First-principles data

Formula & Symmetry & Case & Functional & Result \\
\hline
YSb$_3$O$_9$ & No. 11 & temperature: 300 K & DFT-r2SCAN & median free path (heat carriers) 69 nm; median speed (heat carriers) 3.4 km/s; median lifetime (heat carriers) 17 ps \\
Na$_2$BaCuV$_2$O$_8$ & No. 15 & - & DFT-r2SCAN & vibrational free energy (50 K) 64 meV/atom; vibrational free energy (100 K) 62 meV/atom; vibrational free energy (200 K) 50 meV/atom; vibrational free energy (298 K) 31 meV/atom; vibrational free energy (600 K) -66 meV/atom; vibrational free energy (1000 K) -249 meV/atom \\
BaSi4O9 & P-6c2 & holes & r2SCAN with spin–orbit coupling & Seebeck coefficient at 600 K (doping 1e+18 per cm³) 762 μV/K; Seebeck coefficient at 600 K (doping 1e+19 per cm³) 564 μV/K; Seebeck coefficient at 600 K (doping 1e+20 per cm³) 366 μV/K; Seebeck coefficient at 600 K (doping 1e+21 per cm³) 175 μV/K \\
BeP$_2$ & No. 14 & - & HSE06 with spin–orbit coupling & undoped Seebeck coefficient (900 K) 0 μV/K \\
wurtzite-derived ZnSiN$_2$ & - & - & DFT-r2SCAN & mean phonon frequency (Zn) 190 cm-1; mean phonon frequency (Si) 530 cm-1; mean phonon frequency (N) 641 cm-1 \\
Mg3ZnO4 & P-43m & - & DFT-r2SCAN & powder d 1.45 pm/V; largest d with pump and harmonic polarised alike 1.98 pm/V; refractive index 1.767; Miller ratio 0.152 pm/V \\
Sr$_2$ScGaO$_5$ & No. 46 & - & DFT-r2SCAN & electron Frohlich coupling 2.16; electron polaron binding 142 meV; electron polaron mass 0.72 m_e; hole Frohlich coupling 3.52; hole polaron binding 238 meV; mean longitudinal polar phonon 64 meV \\
CuGa$_2$AsTe$_2$ & No. 119 & temperature: 300 K & r2SCAN+rVV10 & lattice thermal conductivity within one 100 nm grain (a) 7.8 W/(m K); lattice thermal conductivity within one 100 nm grain (b) 7.8 W/(m K); lattice thermal conductivity within one 100 nm grain (c) 3.8 W/(m K) \\